Computed values

formula & system & method & remark & initial-state Ga 1s core-level binding energy shift relative to the Ga average in the defect-free film [eV] & Ga 1s binding energy shift in the initial-state approximation, relative to the same atom without the defect [eV] \\
\hline
amorphous In-Ga-O with In:Ga = 1:5 & Ga atom (bonded to 4 O; 3.82 Å from the defect) at an O vacancy (charge 0; the missing O was bonded to 3 Ga; nearest metals Ga at 1.5 Å, Ga at 1.5 Å, Ga at 3.4 Å, Ga at 3.7 Å and Ga at 3.7 Å) & r2SCAN meta-GGA & not checked against measurements; a learned potential made the glass; includes a lasting rearrangement of the glass; with the core hole its sign may differ & 0.30 & 0.05 \\
amorphous In-Ga-O with In:Ga = 1:2 & Ga atom (neighbours O at 1.84, 1.95, 1.99 and 2.02 Å; H at 1.71 Å; nearest metal Ga at 2.97 Å; 1.71 Å from the defect) at an O vacancy holding one H (charge +1; as H on metal; the missing O was bonded to 3 In and 1 Ga; nearest metals Ga at 1.9 Å, In at 2.1 Å, In at 2.3 Å, In at 2.7 Å and In at 3.6 Å) & r2SCAN meta-GGA & not checked against measurements; a learned potential made the glass; without the cell's charged background, about 0.2 eV higher per unit of positive charge; with the core hole its sign may differ & 0.64 & 0.34 \\
amorphous Ga-Zn-O with Ga:Zn = 5:1 & Ga atom (bonded to 5 O; to 4 O without the defect; 2.39 Å from the defect) at interstitial H (charge +1; as a hydroxyl; nearest metals Ga at 2.4 Å, Ga at 2.4 Å, Ga at 2.6 Å, Zn at 2.7 Å and Zn at 3.1 Å) & r2SCAN meta-GGA & not checked against measurements; a learned potential made the glass; without the cell's charged background, about 0.2 eV higher per unit of positive charge; with the core hole its sign may differ & 0.03 & 0.16 \\
Ga$_2$O$_3$ in the amorphous phase & Ga atom (bonded to 4 O; to 5 O without the defect; 1.84 Å from the defect) at an O vacancy (charge 0; the missing O was bonded to 3 Ga; nearest metals Ga at 1.6 Å, Ga at 1.8 Å, Ga at 2.1 Å, Ga at 3.1 Å and Ga at 3.3 Å) & r2SCAN meta-GGA & not checked against measurements; a learned potential made the glass; with the core hole its sign may differ & 0.19 & 0.30 \\